Computed values

ordered Cs1.5K0.5ZnH4 (P-3m1, #164) by HSE06 hybrid DFT => calculated lowest direct bandgap 4.91 eV, calculated band gap including spin-orbit coupling 4.74 eV
VSr2F7 (P21/c, #14) by HSE06 hybrid DFT => calculated lowest direct bandgap 4.48 eV
SO2ClF (Pca21) by HSE06 hybrid DFT => calculated lowest direct bandgap 6.76 eV, calculated band gap including spin-orbit coupling 6.74 eV
RhLi3O4 (C2/m, #12) by HSE06 hybrid DFT => calculated lowest direct bandgap 2.13 eV
YbSnP2O8 (C2/c, #15) by HSE06 hybrid DFT => calculated lowest direct bandgap 0.77 eV
Nb5EuK2O15 (Pbam, #55) by HSE06 hybrid DFT => calculated lowest direct bandgap 2.64 eV
C12H10N4O2 (P21/c) by HSE06 hybrid DFT => calculated lowest direct bandgap 3.88 eV, calculated band gap including spin-orbit coupling 3.80 eV
TlScSeS (R3m) by HSE06 hybrid DFT => calculated lowest direct bandgap 2.47 eV, calculated band gap including spin-orbit coupling 0.99 eV, calculated Eg^dir (with SOC) 2.43 eV
RaRb4Cl6 (Cmcm, #63) by r2SCAN+rVV10 => calculated lowest direct bandgap 5.30 eV, calculated band gap including spin-orbit coupling 5.28 eV
Hf2ON2 (P1) by HSE06 hybrid DFT => calculated lowest direct bandgap 3.21 eV, calculated band gap including spin-orbit coupling 3.21 eV, calculated Eg^dir (with SOC) 3.21 eV
K3AgCr2O8 (P-3m1) by HSE06 hybrid DFT => calculated lowest direct bandgap 3.71 eV, calculated band gap including spin-orbit coupling 3.60 eV
SnPdS4 (C2/m, #12) by HSE06 hybrid DFT => calculated lowest direct bandgap 1.68 eV, calculated band gap including spin-orbit coupling 1.13 eV, calculated Eg^dir (with SOC) 1.68 eV